First-principles data

Calculations on Ag2(PF6)F2 in P-3m1 with r²SCAN yield a 4d orbital population per Ag atom (occupied states) of 9.6, a silver 4d band centre (filled states only, Fermi level at zero) of -1.99 eV, a 3p orbital population per P atom (occupied states) of 0.8, a phosphorus 3p band centre (filled states only, Fermi level at zero) of -8.23 eV, a 2p orbital population per F atom (occupied states) of 5.6 and a fluorine 2p band centre (filled states only, Fermi level at zero) of -4.49 eV.
Calculations on Na3FeSn3S8 in #166 with r²SCAN yield a V_zz(Na) of -0.43 ×10²¹ V/m², an EFG asymmetry parameter η at the Na site of 0.01, an unsigned quadrupole coupling constant (QCC) of Na of 1.08 MHz, a maximum sodium nuclear quadrupole resonance (NQR) frequency of 0.539 MHz, a V_zz(Fe) of 6.37 ×10²¹ V/m² and an EFG asymmetry parameter η at the Fe site of 0.17.
Calculations on C3H4KN3OS3 in #2 with r2SCAN+rVV10 yield an energy above the convex hull of 79 meV per atom, a cohesion energy of 4.39 eV atom⁻¹ and a crystallographic density D_x of 1.91 g/cm³.
Calculations on La6TeSe3S2 in #12 with HSE yield a theoretical electronic band gap of 0.0 eV.
With r²SCAN, we obtain for Y2Mn3RuGe4 in #115 a ρλ figure of merit along the worst transport axis of 117 ×10⁻¹⁶ Ω m² and a spin polarization of the current of -33 %.
With r²SCAN, we obtain for NaAl(CO3)(OH)2 in Imma a non-SOC r2SCAN band gap of 5.81 eV.
With r2SCAN shifted to the HSE06 gap, we obtain for ordered Cs1.5Rb0.5ReO4 in #12 an index of refraction at 41° to the a-axis for a wavelength of 589 nm of 1.78, a refractive index n_b at 589 nm of 1.84 and a refractive index (589 nm, 39° from c) of 1.92.
With r²SCAN, we obtain for CaNbSbO6 in #163 a valence-band hole effective mass within the ab plane of 8.2 mₑ and a c-axis hole effective mass of 5.4 mₑ.
Calculations on SnWO4 in Pnna with r²SCAN yield a conduction-band density-of-states effective mass of 4.4 mₑ, an effective density of states for electrons at room temperature of 2.3e+20 cm^-3, an energy separation to the next conduction band of 0.00 eV, a hole effective mass of 2.8 mₑ, a hole density-of-states effective mass of 5.8 mₑ and an effective density of states in the valence band at room temperature of 3.5e+20 cm^-3.
Calculations on niobium-germanium in #86 with r²SCAN yield a Nb 4d contribution to N(E_F) in states per eV per Nb atom of 0.69, a Ge 4s contribution to N(E_F) in states per eV per Ge atom of 0.012 and a Ge 4p contribution to N(E_F) in states per eV per Ge atom of 0.10.
With r2SCAN+rVV10, we obtain for Sr3Cu2Cd2Sb4 in #164 a closest Cu–Sb contact distance of 2.65 Å, a closest Cd–Sb contact distance of 2.83 Å and a closest Sr–Sb contact distance of 3.32 Å.
With r²SCAN, we obtain for ScCo2NiB in P4/mmm an interband ε_2 averaged over 800–2500 nm of 29.
Calculations on PdTeS in #12 with r²SCAN yield a hyperbolic bandwidth of 0.68 eV and an interband ε_2 averaged over 800–2500 nm of 17.
Calculations on NaGdTiO4 in #129 with r²SCAN yield a conduction-band density-of-states effective mass of 2.1 mₑ, an effective density of states for electrons at room temperature of 7.4e+19 cm^-3, a ΔE to next CB (same spin) of 0.02 eV, a hole effective mass of 3.6 mₑ, a hole density-of-states effective mass of 8.2 mₑ and an effective density of states in the valence band at room temperature of 5.9e+20 cm^-3.
With r²SCAN, we obtain for Ti10MnSb5 in #97 a magnitude of the Mn spin magnetic moment with spin-orbit coupling of 3.25 Bohr magnetons.
With r²SCAN, we obtain for MnRh4Zn3 in #47 a hyperbolic bandwidth of 0.00 eV and an interband ε_2 averaged over 800–2500 nm of 40.